With HSE06, we obtain for BaSrLaTaO6 (space group R3, rhombohedral) (remark: doubtful: it includes the strain energy of another functional's geometry) an E_mix (ref. Ba2LaTaO6 and Sr2LaTaO6, both R-3) of 4.771 meV per atom.